Computed values

wurtzite Zn₀.₆₇Mg₀.₃₃O(0001) film sandwiched between C-terminated TiC(111) electrodes under short-circuit conditions, film thickness 8 cation layers, ordered zigzag chains of the minor cation, B1-TiC constrained to the film's in-plane lattice, one domain by RPBE on r2SCAN+rVV10 geometries (remark: the same calculation in HSE06 missed its lab check; the electrode is strained by up to 6.1%; an electrode reconstructed; an interface reacted; a band edge may be pinned at the Fermi level) => n-type Schottky barrier with polarisation pointing away from the interface 1.36 eV, conduction-band offset from the electrode Fermi level (P toward the interface) 0.21 eV, p-type SBH (polarization away from the interface) 0.50 eV, hole injection barrier at the electrode to which the polarization points 1.65 eV